Within HSE06 on r²SCAN geometries, Cl-substituted β-Ga2O3 (C2/m, Cl on O sites, Cl/(Cl+O) = 5.56 at.%, 3.2×10²¹ cm⁻³) (periodic array of neutral dopants, site beside 3 Ga (1 of them tetrahedral), at the undoped r2SCAN lattice, no spin-orbit coupling) (remark: this method missed its lab check) is found to have a Fermi energy referenced to the VBM of 5.782 eV, an increase in the optical gap ΔEg,opt of 1.656 eV, an electron optical mass of 0.573 m_0 and an unscreened Drude plasma energy of 2.76 eV.
Within TASK on r²SCAN geometries, SnO2:H (P42/mnm, 3.12% of the O sublattice, [H] = 1.7×10²¹ cm⁻³) (non-SOC calculation, ordered array of neutral impurities, host at its undoped r2SCAN lattice constants) (remark: the same calculation in HSE06 missed its lab check; the Fermi level is uncertain) is found to have a Fermi energy referenced to the VBM of 3.981 eV and an increase in the optical gap ΔEg,opt of 1.565 eV.
InAs (F-43m) with Te replacing 3.12% of the As atoms (5.6×10²⁰ cm⁻³) (regular array of uncharged dopant atoms, r2SCAN+rVV10-optimized cell of the undoped host, spin-orbit effects omitted) was studied in DFT-r2SCAN (remark: the same calculation in HSE06 missed its lab check; the sampled k-points may miss some valleys), where its Fermi energy referenced to the VBM equals 1.455 eV, its increase in the optical gap ΔEg,opt equals 1.439 eV, its electron optical mass equals 0.238 m_0 and its unscreened Drude plasma energy equals 1.79 eV.
SnO2:P (P42/mnm, 6.25% of the Sn sublattice, [P] = 1.7×10²¹ cm⁻³) (non-SOC calculation, ordered array of neutral impurities, host at its undoped r2SCAN lattice constants) was studied in TASK on r²SCAN geometries (remark: the same calculation in HSE06 missed its lab check; the Fermi level is uncertain), where its Fermi energy referenced to the VBM equals 3.660 eV and its increase in the optical gap ΔEg,opt equals 1.244 eV.
crystalline InGaZnO4 (R3m) containing 7.7×10²⁰ cm⁻³ of substitutional Zr on 6.25% of the In positions (host crystal with unmixed Ga and Zn layers at its undoped r2SCAN lattice constants, regularly spaced neutral dopants, without spin-orbit effects) was studied in TASK on r²SCAN geometries (remark: the same calculation in HSE06 missed its lab check), where its Fermi energy referenced to the VBM equals 3.587 eV, its increase in the optical gap ΔEg,opt equals 0.919 eV, its electron optical mass equals 0.403 m_0 and its unscreened Drude plasma energy equals 1.62 eV.
Within DFT-r2SCAN, S-doped InP (F-43m, 6.25% of P sites substituted, 1.2×10²¹ cm⁻³) (regular array of uncharged dopant atoms, r2SCAN+rVV10-optimized cell of the undoped host, spin-orbit effects omitted) (remark: the same calculation in HSE06 missed its lab check; the sampled k-points may miss some valleys) is found to have a Fermi energy referenced to the VBM of 2.037 eV, an increase in the optical gap ΔEg,opt of 1.055 eV, an electron optical mass of 0.300 m_0 and an unscreened Drude plasma energy of 2.37 eV.
Within LAK on r²SCAN geometries, Ge-doped InGaZnO4 (R3m, 25% of In sites substituted, 3.1×10²¹ cm⁻³) (host crystal with unmixed Ga and Zn layers at its undoped r2SCAN lattice constants, regularly spaced neutral dopants, without spin-orbit effects) (remark: the same calculation in HSE06 missed its lab check) is found to have a Fermi energy referenced to the VBM of 3.584 eV, an increase in the optical gap ΔEg,opt of 1.611 eV, an electron optical mass of 0.653 m_0 and an unscreened Drude plasma energy of 2.54 eV.
Within TASK on r²SCAN geometries, 3C-SiC (F-43m) with P on 0.926% of the Si sites (4.5×10²⁰ cm⁻³) (periodic array of neutral dopants, at the undoped r2SCAN lattice, no spin-orbit coupling) (remark: the same calculation in HSE06 missed its lab check) is found to have a Fermi energy referenced to the VBM of 2.288 eV, an electron optical mass of 0.309 m_0 and an unscreened Drude plasma energy of 1.41 eV.
Within LAK on r²SCAN geometries, 4H-SiC (P63mc) with As on 2.08% of the Si sites (1.0×10²¹ cm⁻³) (periodic array of neutral dopants, site beside 4 C (quasi-cubic), at the undoped r2SCAN lattice, site symmetry 3m, no spin-orbit coupling) (remark: the same calculation in HSE06 missed its lab check; another form is close in energy, and other methods may prefer it) is found to have a Fermi energy referenced to the VBM of 3.277 eV, an electron optical mass of 0.466 m_0 and an unscreened Drude plasma energy of 1.73 eV.
Within TASK on r²SCAN geometries, InAs (F-43m) with Sn on 1.56% of the In sites (2.8×10²⁰ cm⁻³) (periodic array of neutral dopants, at the undoped r2SCAN+rVV10 lattice, no spin-orbit coupling) (remark: the same calculation in HSE06 missed its lab check; the Fermi level is uncertain; the sampled k-points may miss some valleys) is found to have a Fermi energy referenced to the VBM of 1.735 eV and an increase in the optical gap ΔEg,opt of 1.179 eV.
crystalline InGaZnO4 (R3m) containing 7.7×10²⁰ cm⁻³ of substitutional Zr on 6.25% of the Ga positions (host crystal with unmixed Ga and Zn layers at its undoped r2SCAN lattice constants, regularly spaced neutral dopants, without spin-orbit effects) was studied in TASK on r²SCAN geometries (remark: the same calculation in HSE06 missed its lab check), where its Fermi energy referenced to the VBM equals 3.607 eV, its increase in the optical gap ΔEg,opt equals 0.939 eV, its electron optical mass equals 0.407 m_0 and its unscreened Drude plasma energy equals 1.61 eV.
zinc-blende SiC (3C, F-43m) containing 7.6×10²⁰ As atoms/cm³ in place of 1.56% of the Si atoms (non-SOC calculation, ordered array of neutral impurities, host at its undoped r2SCAN lattice constants) was studied in LAK on r²SCAN geometries (remark: the same calculation in HSE06 missed its lab check), where its Fermi energy referenced to the VBM equals 2.511 eV, its electron optical mass equals 0.353 m_0 and its unscreened Drude plasma energy equals 1.72 eV.
Within LAK on r²SCAN geometries, Sb-doped SiGe (F-43m, 6.25% of Si sites substituted, 1.5×10²¹ cm⁻³) (ordered alloy supercell, periodic charge-neutral doping, pristine r2SCAN lattice constants, SOC not included) (remark: the same calculation in HSE06 missed its lab check; the sampled k-points may miss some valleys) is found to have a Fermi energy referenced to the VBM of 1.418 eV, an electron optical mass of 0.407 m_0 and an unscreened Drude plasma energy of 2.23 eV.
Sn-doped InGaZnO4 (R3m, 25% of In sites substituted, 3.1×10²¹ cm⁻³) (host crystal with unmixed Ga and Zn layers at its undoped r2SCAN lattice constants, regularly spaced neutral dopants, without spin-orbit effects) was studied in HSE06 on r²SCAN geometries (remark: this method missed its lab check; the Fermi level is uncertain), where its Fermi energy referenced to the VBM equals 4.546 eV and its increase in the optical gap ΔEg,opt equals 1.557 eV.
Within LAK on r²SCAN geometries, InP (F-43m) with Se on 1.56% of the P sites (3.1×10²⁰ cm⁻³) (periodic array of neutral dopants, at the undoped r2SCAN+rVV10 lattice, no spin-orbit coupling) (remark: the same calculation in HSE06 missed its lab check; the sampled k-points may miss some valleys) is found to have a Fermi energy referenced to the VBM of 2.315 eV, an increase in the optical gap ΔEg,opt of 0.798 eV, an electron optical mass of 0.284 m_0 and an unscreened Drude plasma energy of 1.22 eV.
InGaZnO4 (R3m) with Sn on 11.1% of the Ga sites (1.4×10²¹ cm⁻³) (crystal with Ga and Zn in separate layers, periodic array of neutral dopants, at the undoped r2SCAN lattice, no spin-orbit coupling) was studied in TASK on r²SCAN geometries (remark: the same calculation in HSE06 missed its lab check), where its Fermi energy referenced to the VBM equals 3.620 eV, its increase in the optical gap ΔEg,opt equals 0.965 eV, its electron optical mass equals 0.484 m_0 and its unscreened Drude plasma energy equals 1.97 eV.